Simulation summary

crystal & space group & system & method & remark & result \\
\hline
NaBH3 & P-1 & neutral H vacancy (site 3 of 3), 60-atom cell, from the pure elements & SevenNet-l3i5 (machine-learned potential) & - & formation energy 1.49 eV \\
rhombohedral BiScSr$_2$O$_6$ & R$\bar{3}$ & - & r²SCAN & - & mean electron effective mass 0.62 m_e \\
trigonal Ga$_6$SbAs$_5$ & P31m & - & PBEsol & - & volume 23.9 Å³/atom \\
Sr4Te3S & Pm-3m & - & PBEsol+D3(BJ) & - & longitudinal speed of sound in a polycrystal 3.975 km/s; transverse speed of sound in a polycrystal 2.303 km/s; elastic Debye temperature 238.4 K \\
trigonal ZrHfSbAs & P$\bar{3}$m1 & (11$\bar{2}$0)-oriented surface, 9.7 Å film & HSE06 & - & calculated band gap 0.00 eV \\
Ta4CN & C2/m & neutral Ta vacancy (next to 2 C and 1 N), 36-atom cell & HSE06 & - & density of states within about 0.4 eV of the Fermi level 0.281 states/eV per atom \\
tetragonal In$_3$Pd$_4$Mg & I4/mmm & Cd$_{Mg}$ defect, 1 in 4 & PBEsol & - & density of states within about 0.4 eV of the Fermi level 0.347 states/eV per atom \\
tetragonal TiHoGe & P4/nmm & (001)-oriented surface, 7.6 Å film & r²SCAN & doubtful: the cell isn't fully relaxed & net magnetic moment 1.53 μB/atom \\
cubic AlCuRh$_2$ & Fm$\bar{3}$m & (110)-oriented surface, 8.3 Å film & HSE06 & - & work function 4.89 eV \\
WIr2In & P4/mmm & (110) surface, 4.0 Å film & r²SCAN & - & surface energy 2.36 J/m2 \\
rhombohedral La$_8$As$_3$Se$_5$ & R$\bar{3}$m & - & r²SCAN & - & density of states within about 0.4 eV of the Fermi level 0.471 states/eV per atom \\
tetragonal SnTiZr$_2$ & P4/mmm & - & PBEsol & - & density of states within about 0.4 eV of the Fermi level 1.229 states/eV per atom \\